Relaxed structures from a DFT study of one He atom in amorphous SiOₓ with x = 1.75 (modelled as Si40O70)

They can include metastable forms, forms that only their symmetry keeps from distorting, and reference structures, such as a clean host or a free molecule. Many lattices were held, and may come from another functional. Learned potentials proposed many of the starting structures, and made any amorphous part.

A cell of the film with one added He (1 He, 70 O and 40 Si atoms), relaxed in r2SCAN+rVV10:
111
Lattice="11.7108 -0.0934 -0.024 -0.0935 11.9076 -0.0671 -0.0239 -0.0672 11.7924" pbc="T T T"
Si 10.568 4.686 -0.004
O 1.154 8.411 0.005
O 2.141 5.914 0.231
Si 7.895 5.983 0.161
O 11.228 6.172 0.159
O 0.194 1.277 0.407
O 4.133 4.178 0.407
O 9.013 4.835 0.421
Si 8.366 0.297 0.528
Si 5.742 3.973 0.512
O 6.451 5.42 0.593
O 10.613 10.032 0.712
O 6.853 11.478 0.832
Si 6.286 9.95 0.851
O 11.339 3.682 0.971
O 8.25 7.306 0.995
Si 0.33 2.428 1.524
O 4.812 9.901 1.539
O 1.921 2.641 1.75
O 8.94 0.977 1.889
O 5.987 3.215 1.931
Si 7.737 8.489 1.971
Si 10.492 9.838 2.323
O 2.665 8.661 2.59
O 9.048 9.174 2.638
O 11.238 1.871 2.841
O -0.012 8.979 2.814
Si 3.854 9.756 2.821
Si 2.824 3.057 3.043
Si 9.992 0.865 3.13
O 3.154 11.194 3.103
O 10.514 11.263 3.104
O 6.845 7.843 3.158
Si 5.102 3.58 3.261
He 10.015 5.599 3.35
O 2.112 4.433 3.513
Si 1.327 8.41 3.505
O 5.163 5.189 3.555
O 1.096 6.839 3.85
O 2.653 1.789 4.061
O 4.797 9.307 4.073
Si 3.31 0.358 4.388
O 9.212 1.265 4.502
Si 5.927 8.182 4.451
O 5.732 2.889 4.595
Si 1.889 5.618 4.569
O 4.881 0.476 4.762
Si 4.898 6.134 4.864
O 1.589 9.227 4.858
O 3.29 6.243 5.098
Si 5.859 1.546 5.511
O 2.343 11.699 5.549
O 6.934 8.781 5.589
Si 8.148 0.937 5.707
O 1.114 4.876 5.783
O 8.103 11.214 5.773
Si 1.988 10.213 6.045
O 5.508 5.396 6.158
Si 7.217 10.082 6.511
O 3.3 9.596 6.782
O 5.767 10.735 6.815
O 5.236 1.756 7.026
O 0.73 10.327 7.041
O 8.594 1.675 7.113
O 7.186 3.876 7.439
Si 0.946 4.506 7.351
Si 6.271 5.196 7.54
O 0.865 7.733 7.495
O 11.126 3.954 7.591
Si 4.463 10.283 7.655
O 1.802 3.229 7.917
O 7.18 6.501 7.851
O 7.945 9.722 7.899
Si 0.337 9.162 8.08
Si 8.223 2.858 8.208
O 10.464 9.059 8.232
O 3.897 11.657 8.294
Si 1.493 6.499 8.352
Si 4.76 1.172 8.471
O 3.118 6.651 8.475
O 9.63 5.811 8.565
Si 10.03 4.236 8.741
O 5.199 5.017 8.742
O 4.964 9.216 8.736
Si 8.361 6.753 8.944
Si 8.985 8.957 8.869
O 3.741 2.17 9.21
Si 2.182 2.549 9.346
O 1.137 9.45 9.438
O 6.029 0.974 9.467
Si 4.15 5.954 9.544
O 1.291 1.256 9.769
O 0.867 6.602 9.844
Si 7.086 2.04 10.113
O 10.629 4.059 10.257
O 4.923 7.159 10.319
Si 4.798 8.767 10.269
O 10.886 11.44 10.321
O 7.821 6.249 10.382
O 9.009 9.618 10.354
O 2.047 3.641 10.547
O 3.376 9.267 10.833
Si 0.64 0.332 10.937
Si 1.795 9.537 10.9
O 6.26 3.126 11.006
O 6.015 9.393 11.114
O 8.093 1.341 11.168
Si 3.031 4.779 11.186
Si 9.785 10.7 11.288
Si 0.906 6.776 11.45
O 1.548 11.061 11.4

A cell of the film with one added He (1 He, 70 O and 40 Si atoms), relaxed in r2SCAN+rVV10:
111
Lattice="11.7108 -0.0934 -0.024 -0.0935 11.9076 -0.0671 -0.0239 -0.0672 11.7924" pbc="T T T"
Si 10.56 4.665 -0.008
O 1.141 8.393 -0.002
O 2.131 5.899 0.227
Si 7.886 5.963 0.159
O 11.218 6.151 0.15
O 0.179 1.257 0.403
O 4.123 4.162 0.408
O 9.004 4.814 0.417
Si 8.354 0.276 0.524
Si 5.732 3.953 0.51
O 6.443 5.399 0.593
O 10.603 10.014 0.708
Si 6.275 9.928 0.848
O 6.843 11.456 0.831
O 11.33 3.663 0.971
O 8.242 7.285 0.994
Si 0.319 2.407 1.521
O 4.801 9.877 1.536
O 1.911 2.616 1.745
O 8.932 0.954 1.885
O 5.976 3.193 1.928
Si 7.727 8.469 1.968
Si 10.483 9.818 2.32
O 2.653 8.637 2.587
O 9.037 9.157 2.632
O 11.227 1.85 2.838
O -0.023 8.958 2.81
Si 3.843 9.733 2.817
Si 2.814 3.034 3.038
Si 9.982 0.843 3.128
O 3.144 11.171 3.098
O 10.506 11.242 3.102
O 6.837 7.823 3.157
Si 5.091 3.558 3.258
O 2.102 4.411 3.506
Si 1.315 8.387 3.502
O 5.153 5.167 3.552
O 1.082 6.815 3.848
O 2.643 1.766 4.057
O 4.785 9.284 4.07
Si 3.301 0.335 4.382
Si 5.916 8.16 4.449
O 9.199 1.242 4.499
O 5.719 2.868 4.593
Si 1.878 5.593 4.564
O 4.872 0.453 4.756
Si 4.886 6.112 4.861
O 1.577 9.204 4.854
O 3.278 6.221 5.093
Si 5.847 1.524 5.508
O 2.335 11.675 5.544
O 6.92 8.759 5.589
Si 8.136 0.914 5.704
O 1.106 4.846 5.777
O 8.091 11.191 5.773
Si 1.977 10.19 6.041
He 11.678 1.189 6.239
O 5.495 5.376 6.157
Si 7.204 10.06 6.511
O 3.286 9.574 6.782
O 5.754 10.714 6.813
O 5.223 1.734 7.024
O 0.716 10.309 7.034
O 8.58 1.653 7.111
Si 0.937 4.486 7.348
O 7.175 3.855 7.435
Si 6.26 5.175 7.537
O 0.856 7.717 7.491
O 11.118 3.933 7.59
Si 4.45 10.263 7.654
O 7.172 6.479 7.848
O 1.795 3.213 7.92
O 7.932 9.7 7.898
Si 0.327 9.146 8.076
Si 8.211 2.837 8.206
O 10.454 9.039 8.229
Si 1.485 6.481 8.346
O 3.884 11.636 8.292
Si 4.749 1.151 8.469
O 3.109 6.631 8.47
O 9.62 5.787 8.566
Si 10.021 4.211 8.74
O 5.19 4.996 8.74
O 4.952 9.195 8.734
Si 8.352 6.731 8.942
Si 8.975 8.935 8.867
O 3.732 2.15 9.21
Si 2.173 2.53 9.348
O 1.129 9.435 9.432
O 6.018 0.952 9.464
Si 4.14 5.934 9.54
O 1.28 1.238 9.768
O 0.86 6.583 9.838
Si 7.073 2.02 10.111
O 10.62 4.033 10.255
O 4.911 7.139 10.317
Si 4.787 8.747 10.267
O 10.875 11.42 10.315
O 7.808 6.23 10.381
O 8.999 9.596 10.352
O 2.038 3.621 10.55
O 3.366 9.248 10.831
Si 0.628 0.313 10.933
Si 1.784 9.52 10.895
O 6.246 3.107 11.002
O 6.004 9.373 11.111
O 8.079 1.322 11.167
Si 3.022 4.762 11.185
Si 9.775 10.68 11.284
Si 0.896 6.758 11.443
O 1.537 11.043 11.397

A cell of the film with one added He (1 He, 70 O and 40 Si atoms), relaxed in r2SCAN+rVV10:
111
Lattice="11.7108 -0.0934 -0.024 -0.0935 11.9076 -0.0671 -0.0239 -0.0672 11.7924" pbc="T T T"
Si 10.57 4.715 -0.004
O 1.16 8.436 0.013
O 2.148 5.94 0.238
Si 7.895 6.016 0.161
O 11.234 6.198 0.16
O 0.199 1.302 0.413
O 4.138 4.2 0.41
O 9.015 4.869 0.421
Si 8.373 0.327 0.522
Si 5.747 3.999 0.517
O 6.452 5.449 0.592
O 10.611 10.054 0.716
O 6.86 11.509 0.831
Si 6.288 9.983 0.856
O 11.337 3.707 0.97
O 8.248 7.338 0.998
Si 0.332 2.457 1.527
O 4.814 9.94 1.542
O 1.923 2.675 1.752
O 8.949 1.014 1.879
O 5.991 3.25 1.94
Si 7.736 8.519 1.976
Si 10.491 9.867 2.329
O 2.665 8.695 2.593
O 9.048 9.201 2.645
O 11.242 1.901 2.845
O -0.011 9.016 2.823
Si 3.854 9.792 2.823
Si 2.824 3.09 3.047
Si 9.992 0.898 3.128
O 3.152 11.229 3.105
O 10.508 11.295 3.104
O 6.842 7.873 3.16
Si 5.1 3.616 3.267
O 2.111 4.465 3.518
Si 1.328 8.443 3.51
O 5.16 5.225 3.559
O 1.093 6.871 3.851
O 2.652 1.822 4.065
O 4.798 9.343 4.074
Si 3.31 0.391 4.391
O 9.208 1.302 4.496
Si 5.925 8.216 4.454
O 5.725 2.928 4.604
Si 1.887 5.65 4.573
O 4.882 0.51 4.763
Si 4.894 6.17 4.869
O 1.595 9.255 4.865
O 3.286 6.279 5.102
Si 5.857 1.581 5.513
He 10.066 7.487 5.554
O 6.934 8.815 5.589
O 2.347 11.729 5.554
Si 8.147 0.972 5.703
O 1.114 4.907 5.787
O 8.104 11.248 5.766
Si 1.996 10.242 6.05
O 5.501 5.432 6.165
Si 7.223 10.115 6.51
O 3.31 9.625 6.783
O 5.775 10.769 6.821
O 5.237 1.789 7.029
O 8.595 1.708 7.11
O 0.741 10.355 7.05
O 7.189 3.908 7.432
Si 0.946 4.533 7.355
Si 6.273 5.227 7.541
O 0.877 7.76 7.501
O 11.126 3.983 7.592
Si 4.47 10.314 7.659
O 1.799 3.253 7.921
O 7.182 6.533 7.851
O 7.96 9.755 7.892
Si 0.349 9.188 8.087
Si 8.223 2.89 8.205
O 10.476 9.085 8.24
O 3.899 11.687 8.295
Si 1.501 6.523 8.357
Si 4.762 1.203 8.473
O 3.127 6.67 8.475
O 9.631 5.842 8.566
Si 10.03 4.266 8.742
O 5.209 5.04 8.749
O 4.97 9.249 8.743
Si 8.363 6.785 8.944
Si 8.993 8.987 8.868
O 3.743 2.201 9.213
Si 2.183 2.576 9.35
O 1.149 9.477 9.446
O 6.031 1.002 9.468
Si 4.158 5.978 9.548
O 1.297 1.282 9.777
O 0.881 6.629 9.85
Si 7.089 2.069 10.111
O 10.629 4.088 10.258
O 4.93 7.186 10.318
Si 4.805 8.794 10.273
O 10.896 11.462 10.326
O 7.822 6.285 10.383
O 9.011 9.648 10.353
O 2.05 3.67 10.55
O 3.384 9.291 10.842
Si 0.647 0.356 10.944
Si 1.803 9.563 10.909
O 6.268 3.149 11.014
O 6.021 9.418 11.121
O 8.103 1.365 11.157
Si 3.037 4.805 11.191
Si 9.79 10.725 11.289
O 1.556 11.086 11.41
Si 0.915 6.802 11.456

A cell of the film with one added He (1 He, 70 O and 40 Si atoms), relaxed in r2SCAN+rVV10:
111
Lattice="11.7661 0.1182 -0.249 0.117 11.8672 0.2287 -0.248 0.2287 11.9931" pbc="T T T"
O 10.834 8.342 0.177
O 5.712 10.971 0.341
O 3.305 0.474 0.594
Si 9.412 7.811 0.753
O 8.188 1.381 0.984
O 0.213 5.387 1.018
O 4.866 8.17 1.029
O 4.625 4.288 1.126
Si 4.817 11.775 1.438
O 8.691 8.982 1.596
O 9.724 6.493 1.66
O 5.688 1.051 1.809
Si 11.15 5.809 2.119
Si 7.263 0.828 2.213
He 1.244 1.884 2.318
Si 5.484 4.754 2.391
O 5.986 6.288 2.355
O 6.797 3.835 2.511
Si 5.331 7.77 2.539
O 4.433 10.794 2.659
O 7.658 11.121 2.704
O 11.002 4.362 2.852
Si 7.926 9.539 2.909
O 6.527 8.738 3.091
O 2.043 7.212 3.467
O 11.476 8.798 3.472
O 7.563 1.636 3.584
O 4.551 4.574 3.702
Si 0.443 7.196 3.806
O 10.369 1.914 3.901
Si 7.446 3.23 3.863
Si 3.472 7.771 4.029
Si 10.39 3.534 4.107
O 8.832 3.956 4.169
O 8.919 9.3 4.172
Si 3.988 10.701 4.199
O 3.166 9.33 4.386
O 10.725 11.172 4.436
Si 10.481 9.578 4.522
O 3.017 11.917 4.626
Si 10.813 0.73 4.921
O 6.54 3.602 5.15
Si 4.991 4.089 5.197
O 5.285 10.622 5.177
O 0.608 0.964 5.38
O 0.223 6.755 5.378
O 3.91 7.009 5.394
O 4.148 2.741 5.481
Si 2.087 0.474 5.752
O 10.848 9.037 6.017
Si 11.163 4.089 6.222
O 10.039 0.738 6.37
O 0.951 4.414 6.495
Si 4.366 5.921 6.513
Si 0.235 7.81 6.622
O 1.714 8.474 6.582
Si 3.284 2.169 6.746
O 6.569 8.861 6.725
Si 5.515 10.092 6.694
O 10.12 5.214 6.752
O 2.02 11.061 6.95
O 7.954 6.566 7.144
O 11.093 2.876 7.313
O 4.111 9.54 7.323
O 3.13 5.42 7.442
Si 2.494 9.604 7.428
Si 2.191 4.087 7.486
O 5.396 6.632 7.534
O 6.081 11.357 7.523
Si 6.742 7.519 7.63
O 4.289 1.507 7.849
Si 10.162 1.624 7.758
Si 8.989 5.54 7.856
O 6.876 1.892 8.025
O -0.018 7.18 8.075
Si 5.689 0.803 8.204
O 8.252 4.178 8.37
Si 8.202 2.571 8.687
O 1.968 9.393 8.929
O 10.945 0.855 8.965
O 1.632 3.862 8.979
O 9.691 6.31 9.108
O 7.038 7.958 9.145
Si 11.115 7.08 9.311
O 5.593 0.303 9.732
O 2.333 1.672 10.273
O 8.118 2.347 10.318
O 10.901 10.387 10.261
Si 2.177 3.265 10.365
O 0.307 5.971 10.418
Si 2.421 9.413 10.468
O 3.739 8.52 10.585
Si 11.049 11.957 10.628
O 3.612 3.968 10.694
Si 6.99 8.462 10.676
O 7.223 10.077 10.693
Si 11.335 8.909 10.764
O 2.797 10.931 10.854
Si 6.567 11.49 11.158
Si 2.13 0.423 11.276
O 9.679 0.521 11.318
O 4.879 6.288 11.29
O 1.179 8.849 11.345
Si 8.177 1.134 11.43
O 0.526 0.263 11.501
O 1.104 3.719 11.506
O 8.185 7.711 11.496
Si 4.923 7.907 11.494
Si 3.823 5.17 11.76
Si 0.905 5.323 11.764
O 2.398 5.908 12.032

A cell of the film with one added He (1 He, 70 O and 40 Si atoms), relaxed in r2SCAN+rVV10:
111
Lattice="11.7661 0.1182 -0.249 0.117 11.8672 0.2287 -0.248 0.2287 11.9931" pbc="T T T"
O 10.844 8.35 0.183
O 5.717 10.976 0.343
O 3.309 0.481 0.591
Si 9.421 7.816 0.754
O 8.196 1.392 0.986
O 0.244 5.384 1.036
O 4.867 8.176 1.023
O 4.638 4.301 1.121
Si 4.82 11.784 1.437
O 9.735 6.487 1.645
O 8.698 8.978 1.609
O 5.694 1.06 1.803
Si 11.156 5.806 2.121
Si 7.267 0.836 2.211
Si 5.488 4.764 2.392
O 5.984 6.3 2.362
He 1.265 10.691 2.354
O 6.805 3.851 2.515
Si 5.327 7.782 2.536
O 4.436 10.807 2.662
O 7.665 11.129 2.698
O 10.997 4.358 2.851
Si 7.925 9.546 2.913
O 6.521 8.753 3.088
O 2.036 7.233 3.469
O 11.455 8.791 3.481
O 7.562 1.643 3.584
O 4.55 4.575 3.697
Si 0.438 7.198 3.813
O 10.369 1.912 3.899
Si 7.447 3.237 3.867
Si 3.468 7.786 4.027
Si 10.39 3.533 4.11
O 8.834 3.957 4.183
O 8.906 9.31 4.186
Si 3.993 10.717 4.202
O 3.174 9.345 4.394
O 10.727 11.168 4.448
Si 10.471 9.575 4.535
O 3.02 11.933 4.624
Si 10.811 0.731 4.923
O 6.537 3.607 5.152
Si 4.988 4.094 5.194
O 5.289 10.643 5.182
O 0.605 0.968 5.382
O 0.227 6.754 5.385
O 3.909 7.015 5.387
O 4.144 2.746 5.48
Si 2.087 0.483 5.752
O 10.841 9.029 6.028
Si 11.166 4.092 6.224
O 10.034 0.746 6.37
O 0.953 4.419 6.499
Si 4.367 5.93 6.507
Si 0.237 7.809 6.628
O 1.712 8.481 6.58
Si 3.283 2.178 6.748
O 6.575 8.873 6.722
Si 5.518 10.103 6.696
O 10.123 5.218 6.753
O 2.025 11.066 6.945
O 7.959 6.576 7.14
O 11.097 2.88 7.316
O 4.114 9.543 7.319
O 3.132 5.432 7.44
Si 2.497 9.609 7.424
Si 2.195 4.098 7.489
O 5.4 6.643 7.524
O 6.081 11.363 7.534
Si 6.746 7.53 7.625
O 4.289 1.514 7.85
Si 10.159 1.632 7.757
Si 8.991 5.549 7.855
O 6.874 1.903 8.028
O -0.005 7.178 8.083
Si 5.688 0.813 8.209
O 8.252 4.189 8.371
Si 8.203 2.582 8.687
O 1.972 9.401 8.926
O 10.938 0.857 8.961
O 1.641 3.875 8.985
O 9.692 6.321 9.105
O 7.041 7.969 9.141
Si 11.118 7.082 9.317
O 5.593 0.319 9.739
O 2.349 1.68 10.267
O 8.124 2.356 10.318
O 10.907 10.392 10.265
Si 2.194 3.272 10.364
O 0.297 5.968 10.431
Si 2.428 9.419 10.463
O 3.747 8.525 10.577
Si 11.053 11.964 10.626
O 3.632 3.973 10.688
Si 6.998 8.475 10.672
O 7.227 10.091 10.688
Si 11.342 8.915 10.768
O 2.806 10.936 10.851
Si 6.571 11.501 11.16
Si 2.139 0.431 11.27
O 9.685 0.527 11.32
O 4.895 6.297 11.282
O 1.188 8.855 11.344
Si 8.183 1.143 11.432
O 0.534 0.276 11.488
O 1.126 3.722 11.512
O 8.195 7.728 11.492
Si 4.931 7.917 11.489
Si 3.839 5.178 11.752
Si 0.919 5.326 11.769
O 2.413 5.918 12.016

A cell of the film with one added He (1 He, 70 O and 40 Si atoms), relaxed in r2SCAN+rVV10:
111
Lattice="11.7661 0.1182 -0.249 0.117 11.8672 0.2287 -0.248 0.2287 11.9931" pbc="T T T"
O 10.846 8.345 0.181
O 5.715 10.976 0.341
O 3.308 0.481 0.591
Si 9.421 7.817 0.753
O 8.193 1.395 0.986
O 0.235 5.382 1.034
O 4.869 8.175 1.023
O 4.642 4.3 1.122
Si 4.82 11.784 1.437
O 9.732 6.491 1.649
O 8.702 8.983 1.605
O 5.693 1.06 1.805
Si 11.153 5.808 2.122
Si 7.267 0.837 2.212
Si 5.492 4.764 2.393
O 5.989 6.3 2.359
O 6.807 3.85 2.519
Si 5.331 7.781 2.535
O 4.435 10.806 2.661
O 7.665 11.13 2.698
O 10.994 4.361 2.855
Si 7.929 9.548 2.91
O 6.525 8.753 3.086
O 2.04 7.228 3.469
O 11.466 8.796 3.479
O 7.562 1.642 3.586
O 4.553 4.58 3.699
Si 0.441 7.199 3.811
O 10.368 1.913 3.902
Si 7.447 3.235 3.872
Si 3.472 7.784 4.027
Si 10.39 3.533 4.113
O 8.833 3.956 4.188
O 8.913 9.31 4.181
Si 3.992 10.715 4.201
O 3.172 9.343 4.39
O 10.731 11.169 4.449
Si 10.477 9.576 4.532
O 3.019 11.932 4.623
Si 10.814 0.732 4.925
O 6.536 3.605 5.156
Si 4.988 4.096 5.196
O 5.288 10.64 5.18
O 0.608 0.971 5.383
O 0.226 6.754 5.382
O 3.913 7.017 5.388
O 4.141 2.749 5.479
Si 2.088 0.482 5.751
O 10.843 9.029 6.026
Si 11.168 4.091 6.227
O 10.039 0.744 6.374
O 0.954 4.42 6.5
Si 4.368 5.931 6.509
Si 0.237 7.808 6.626
O 1.714 8.478 6.579
Si 3.284 2.178 6.748
O 6.574 8.871 6.721
Si 5.517 10.101 6.694
O 10.124 5.215 6.755
O 2.024 11.065 6.943
O 7.958 6.572 7.14
O 11.101 2.879 7.319
O 4.114 9.542 7.318
O 3.132 5.433 7.44
Si 2.497 9.608 7.422
Si 2.195 4.098 7.489
O 5.399 6.642 7.528
O 6.08 11.362 7.532
Si 6.747 7.528 7.625
O 4.291 1.516 7.849
Si 10.163 1.631 7.761
Si 8.991 5.547 7.857
O 6.878 1.9 8.024
O -0.006 7.177 8.081
Si 5.69 0.812 8.207
O 8.253 4.186 8.373
Si 8.204 2.579 8.686
O 1.971 9.4 8.924
O 10.941 0.858 8.969
O 1.642 3.877 8.985
O 9.691 6.32 9.106
O 7.044 7.968 9.141
Si 11.118 7.082 9.315
O 5.596 0.32 9.738
O 2.34 1.678 10.268
O 8.125 2.348 10.316
O 10.905 10.391 10.266
Si 2.189 3.27 10.366
O 0.298 5.969 10.431
Si 2.428 9.42 10.462
O 3.747 8.528 10.577
Si 11.052 11.962 10.632
O 3.627 3.969 10.694
Si 6.997 8.473 10.672
O 7.224 10.089 10.687
Si 11.342 8.914 10.766
O 2.804 10.937 10.849
Si 6.57 11.5 11.16
Si 2.136 0.429 11.272
O 9.685 0.525 11.327
O 4.886 6.296 11.281
O 1.187 8.855 11.342
Si 8.183 1.14 11.434
O 0.532 0.269 11.498
O 1.118 3.72 11.511
O 8.195 7.73 11.493
Si 4.929 7.915 11.488
He 7.55 4.841 11.782
Si 3.835 5.176 11.756
Si 0.914 5.324 11.769
O 2.408 5.912 12.023

A cell of the film with one added He (1 He, 70 O and 40 Si atoms), relaxed in r2SCAN+rVV10:
111
Lattice="11.7661 0.1182 -0.249 0.117 11.8672 0.2287 -0.248 0.2287 11.9931" pbc="T T T"
O 10.859 8.334 0.159
O 5.733 10.978 0.323
O 3.327 0.484 0.579
Si 9.437 7.807 0.736
O 8.207 1.391 0.967
O 0.249 5.378 1.011
O 4.884 8.171 1.002
O 4.654 4.294 1.107
Si 4.838 11.781 1.421
O 9.75 6.484 1.636
O 8.721 8.977 1.586
O 5.71 1.055 1.796
Si 11.174 5.802 2.103
Si 7.285 0.833 2.197
O 6.005 6.297 2.338
Si 5.508 4.761 2.375
O 6.824 3.847 2.497
Si 5.349 7.778 2.514
He 2.133 2.868 2.637
O 4.453 10.796 2.639
O 7.687 11.126 2.682
O 11.021 4.354 2.835
Si 7.949 9.543 2.891
O 6.544 8.749 3.064
O 2.063 7.22 3.447
O 11.487 8.791 3.458
O 7.582 1.641 3.568
O 4.574 4.578 3.684
Si 7.469 3.236 3.849
Si 0.464 7.193 3.791
O 10.385 1.908 3.886
Si 3.492 7.78 4.008
Si 10.412 3.528 4.093
O 8.856 3.957 4.16
O 8.934 9.304 4.161
Si 4.009 10.708 4.179
O 3.187 9.338 4.37
O 10.752 11.165 4.43
Si 10.498 9.572 4.511
O 3.041 11.929 4.599
Si 10.836 0.727 4.907
O 6.562 3.609 5.136
Si 5.013 4.094 5.179
O 5.306 10.631 5.158
O 0.629 0.97 5.359
O 0.252 6.751 5.363
O 3.934 7.014 5.37
O 4.171 2.744 5.462
Si 2.11 0.481 5.728
O 10.866 9.025 6.005
Si 11.188 4.086 6.207
O 10.065 0.737 6.358
O 0.975 4.412 6.479
Si 4.388 5.928 6.491
Si 0.26 7.805 6.607
O 1.736 8.475 6.567
Si 3.307 2.174 6.727
O 10.144 5.213 6.732
O 6.594 8.866 6.702
Si 5.538 10.097 6.674
O 2.045 11.063 6.919
O 7.977 6.569 7.121
O 11.117 2.876 7.301
O 4.135 9.542 7.303
O 3.151 5.429 7.421
Si 2.517 9.609 7.406
Si 2.217 4.093 7.469
O 5.418 6.64 7.512
O 6.104 11.361 7.505
Si 6.767 7.525 7.608
Si 10.184 1.625 7.744
O 4.31 1.508 7.83
Si 9.011 5.543 7.834
O 6.897 1.896 8.008
O 0.013 7.172 8.061
Si 5.711 0.806 8.186
O 8.273 4.181 8.349
Si 8.224 2.575 8.669
O 1.99 9.412 8.909
O 10.964 0.856 8.953
O 1.662 3.867 8.964
O 9.711 6.315 9.085
O 7.065 7.966 9.123
Si 11.137 7.078 9.294
O 5.617 0.306 9.714
O 2.357 1.67 10.253
O 8.14 2.352 10.3
Si 2.206 3.263 10.347
O 10.92 10.389 10.254
O 0.319 5.967 10.409
Si 2.445 9.416 10.447
O 3.761 8.517 10.555
Si 11.071 11.959 10.617
O 3.643 3.96 10.68
Si 7.013 8.465 10.656
Si 11.357 8.909 10.746
O 7.246 10.081 10.679
O 2.824 10.928 10.849
Si 6.59 11.495 11.141
Si 2.154 0.424 11.262
O 9.703 0.528 11.309
O 4.905 6.288 11.265
O 1.202 8.848 11.322
Si 8.2 1.14 11.415
O 0.55 0.264 11.485
O 1.132 3.716 11.489
O 8.205 7.714 11.48
Si 4.944 7.908 11.468
Si 3.851 5.169 11.739
Si 0.93 5.32 11.748
O 2.425 5.906 12.007

A cell of the film with one added He (1 He, 70 O and 40 Si atoms), relaxed in r2SCAN+rVV10:
111
Lattice="11.7661 0.1182 -0.249 0.117 11.8672 0.2287 -0.248 0.2287 11.9931" pbc="T T T"
O 10.825 8.344 0.186
O 5.712 10.975 0.356
O 3.303 0.48 0.605
Si 9.404 7.813 0.766
O 8.176 1.381 0.997
O 0.197 5.393 1.028
O 4.86 8.182 1.041
O 4.579 4.306 1.141
Si 4.81 11.773 1.452
O 8.684 8.984 1.612
O 9.714 6.495 1.675
O 5.678 1.043 1.84
Si 11.14 5.811 2.132
Si 7.255 0.828 2.231
Si 5.446 4.754 2.406
O 5.951 6.288 2.38
O 6.762 3.835 2.51
Si 5.315 7.779 2.553
O 4.416 10.785 2.666
O 7.655 11.123 2.724
O 11.007 4.361 2.863
Si 7.919 9.54 2.925
O 6.519 8.738 3.105
O 2.031 7.223 3.478
O 11.462 8.8 3.483
O 7.555 1.648 3.595
O 4.524 4.559 3.721
Si 0.432 7.2 3.817
O 10.351 1.916 3.915
Si 7.433 3.244 3.859
Si 3.458 7.783 4.042
Si 10.376 3.538 4.111
O 8.821 3.975 4.141
O 8.91 9.302 4.19
Si 3.977 10.707 4.208
O 3.15 9.34 4.407
O 10.721 11.174 4.446
Si 10.473 9.58 4.535
O 3.012 11.93 4.629
Si 10.805 0.732 4.931
O 6.543 3.627 5.155
Si 4.987 4.091 5.216
O 5.277 10.629 5.183
O 0.599 0.976 5.383
O 0.213 6.757 5.389
O 3.9 7.011 5.4
O 4.169 2.731 5.52
Si 2.078 0.481 5.756
O 10.843 9.041 6.03
Si 11.145 4.092 6.229
O 10.035 0.732 6.382
O 0.934 4.413 6.497
Si 4.352 5.927 6.523
Si 0.227 7.812 6.633
O 1.708 8.47 6.596
O 6.56 8.871 6.738
Si 5.505 10.103 6.701
Si 3.276 2.169 6.766
O 10.103 5.217 6.76
O 2.003 11.06 6.942
O 7.932 6.566 7.151
O 11.076 2.878 7.318
O 4.101 9.551 7.33
O 3.112 5.423 7.446
Si 2.485 9.609 7.432
Si 2.173 4.09 7.491
O 5.375 6.646 7.546
O 6.068 11.372 7.527
Si 6.726 7.526 7.64
Si 10.147 1.626 7.766
O 4.262 1.502 7.885
Si 8.971 5.545 7.865
O 6.851 1.906 8.047
O -0.029 7.181 8.085
Si 5.672 0.807 8.222
O 8.24 4.182 8.384
Si 8.191 2.574 8.695
O 1.961 9.407 8.935
O 10.925 0.866 8.982
O 1.607 3.863 8.982
O 9.669 6.325 9.111
O 7.027 7.962 9.156
Si 11.096 7.088 9.318
O 5.59 0.293 9.745
O 2.333 1.689 10.29
O 8.133 2.339 10.325
O 10.894 10.395 10.273
Si 2.16 3.28 10.371
O 0.279 5.972 10.425
Si 2.413 9.425 10.474
O 3.734 8.534 10.594
Si 11.043 11.964 10.643
O 3.585 4.006 10.689
Si 6.984 8.463 10.688
O 7.226 10.077 10.71
Si 11.325 8.916 10.773
O 2.792 10.942 10.861
Si 6.568 11.489 11.172
Si 2.128 0.434 11.286
O 9.681 0.519 11.348
O 4.865 6.301 11.308
O 1.17 8.858 11.35
Si 8.178 1.132 11.445
O 0.524 0.273 11.507
He 5.694 2.718 11.499
O 1.091 3.731 11.517
O 8.175 7.71 11.511
Si 4.914 7.921 11.506
Si 3.795 5.194 11.77
Si 0.885 5.335 11.771
O 2.372 5.936 12.034
